First-principles data

According to optB88-vdW, a neutral Ta vacancy (site 2 of 3) in ZrTa5Mo6 [C2/m] (24-atom cell) has a density of states within about 0.4 eV of the Fermi level of 0.967 states/eV per atom. According to PBEsol, Ce substituting for V in LaVO3 [Pnma] (1 in 8) (remark: not the ground state; doubtful) has a density of states within about 0.4 eV of the Fermi level of 0.511 states/eV per atom, a spin polarisation near the Fermi level of 85.35 % and a net spin moment of the cell of 15 μB. At the PBEsol level, TiVNi₂Si₃Ge [C2/m, monoclinic] (remark: doubtful: the cell and its end members may not have kept one structure) shows an energy of mixing from TiVNi2Si4 and TiVNi2Ge4 in the I4/mmm structure of 13.69 meV/atom. At the rVV10 level, Al_Pt in SnPtSe₄ [P-3m1, trigonal] (25% Al substitution) shows a density of states within about 0.4 eV of the Fermi level of 0.319 states/eV per atom. At the r2SCAN-L level, Sc_Ga[0] (14-fold site) in ScCoGa₃ [Pm-3m, cubic] (30 atoms/cell) shows a density of states within about 0.4 eV of the Fermi level of 0.574 states/eV per atom. According to LDA, W₂Co₃Pt₄ [C2/m, monoclinic] (remark: doubtful: it includes the strain energy of another functional's geometry) has an energy of formation of -0.21 eV per atom. According to PBEsol, ordered KInAs₀.₅P₀.₅ [P-1, triclinic] (remark: doubtful: it relaxed to a cell whose proportions differ from the given one's by over 8%) has a computed band gap of 0.52 eV. At the PBEsol level, N_O (next to 6 Cd) in ordered Cd₀.₈Hg₀.₂O [C2/m, monoclinic] (1 in every 15 substituted) shows a density of states within about 0.4 eV of the Fermi level of 0.319 states/eV per atom. At the HSE06 level, CaV₂O₆ [C2/m, monoclinic] shows a computed widest gap near the Fermi level of 4.588 eV and a computed gap between filled and empty levels of 4.588 eV. According to HSE06, the (110) surface of Mg4ZrZn5 [P4/mmm] (6.8 Å film) has a computed band gap of 0.00 eV. According to SevenNet-0 (machine-learned potential), SrMgPdSi2 [I-4m2] has an elastic constant C44 of 30.63 GPa, a Poisson's ratio (Hill average) of 0.340, a longitudinal speed of sound in a polycrystal of 4.859 km/s, a transverse speed of sound in a polycrystal of 2.393 km/s and an elastic Debye temperature of 293.5 K. According to PBEsol, Ba₂Ca₂MnCoN₄ [Cm, monoclinic] has a density of states within about 0.4 eV of the Fermi level of 0.581 states/eV per atom, a spin polarisation near the Fermi level of 2.51 % and a largest spin moment on one atom of 0.762 μB. At the MN15-L level, Ca₃TaNb₃N₈ [R-3m, rhombohedral] shows a density of states within about 0.4 eV of the Fermi level of 0.234 states/eV per atom. At the LDA level, the (100) surface of CrB [Cmcm] (4.3 Å film) shows a work function of 4.60 eV. As measured, CrB (Cmcm) has a work function of 3 eV (thermionic emission). At the r2SCAN+D3(BJ)-ATM level, Cl_S (site 3 of 4) in ordered PtSSe₀.₇₅Te₀.₂₅ [Pm, monoclinic] (1 in every 8 substituted) (remark: doubtful: it includes the strain energy of another functional's geometry) shows a substitution energy of 0.39 eV. According to r2SCAN+D3(BJ)-ATM, V_In[0] (site 2 of 2) in ordered In₀.₃₇₅Ga₀.₆₂₅Sb [P-4m2, tetragonal] (32 atoms/cell) has a computed gap between filled and empty levels of 0.000 eV. At the TM level, K_Y in AlB2-type YB₂ (1 in every 8 substituted) (remark: doubtful: it includes the strain energy of another functional's geometry) shows a substitution energy of 5.55 eV. According to PBEsol, the (010) face of La₂PtGa [P2₁/m, monoclinic] (slab thickness = 10.8 Å) has a density of states within about 0.2 eV of the Fermi level of 0.989 states/eV per atom. According to LDA, the (001) surface of FePd3Cu [Cmcm] (3.9 Å film) (remark: doubtful: it includes the strain energy of another functional's geometry) has a surface energy of 2.17 J/m². According to r2SCAN+D3(BJ), V_In[0] in InTeI [C2/m, monoclinic] (36 atoms/cell) has a mean outward shift of the defect site's first shell of neighbours of -0.479 Å and a largest shift of a host atom of 1.430 Å. At the HISS level, the (100) surface of Sr3As2 [Immm] (13.7 Å film) (remark: doubtful: it includes the strain energy of another functional's geometry) shows a surface energy of 0.79 J/m². At the PBEsol level, NbPd₃Zn₂ [P4/mmm, tetragonal] shows a volume of 14.4 Å³ per atom. At the PBEsol level, the (001) face of Ti₄W [P2₁/m, monoclinic] (slab thickness = 20.7 Å) shows a density of states within about 0.2 eV of the Fermi level of 1.597 states/eV per atom. At the MACE-MPA-0 (machine-learned potential) level, Ni₆SnTeSe [I4mm, tetragonal] shows a bulk modulus of 111 GPa. According to HSE06, Si substituting for In (site 8 of 8) in In8PAs3Sb4 [Pmm2] (1 in 16) (remark: doubtful: it includes the strain energy of another functional's geometry) has a substitution energy of 1.49 eV. According to r2SCAN+SOC, Ge11Si [C2] has a computed widest gap near the Fermi level of 0.390 eV and a computed gap between filled and empty levels of 0.390 eV. At the HISS level, Ni_Pt in TaPtCuZn [F-43m, cubic] (1 in every 8 substituted) shows a density of states within about 0.4 eV of the Fermi level of 0.245 states/eV per atom. At the r2SCAN+SOC level, a neutral Ag vacancy (site 1 of 7) in AuAg14Bi [Amm2] (32-atom cell) shows a density of states within about 0.4 eV of the Fermi level of 0.287 states/eV per atom. According to r2SCAN+rVV10, Hf₃Zr₃FeSe₂ [P31m, trigonal] has a volume of 18.8 Å³ per atom. According to PBEsol, Ni₂Co₅Ru₃ [Amm2, orthorhombic] has a density of states within about 0.4 eV of the Fermi level of 1.412 states/eV per atom, a spin polarisation near the Fermi level of -18.36 %, a largest spin moment on one atom of 1.512 μB and an energy of mixing from NiRu4 and NiCo4 in the I4/mmm structure of 59.14 meV/atom. At the LDA+U+SOC level, HoB₁₂ [Fm-3m, cubic] shows a density of states within about 0.4 eV of the Fermi level of 0.082 states/eV per atom, a largest spin moment on one atom of 3.783 μB and a largest orbital moment on one atom, in size of 3.661 μB. At the r2SCAN+rVV10 level, Lu substituting for Sb (site 1 of 2) in GeSb2Te4 [R3m] (1 in 8) shows a lattice constant a of 4.221 Å, a lattice constant c of 43.08 Å, a mean distance from the doped site to its 6 nearest neighbours of 3.014 Å and a change in volume per atom of 0.386 %.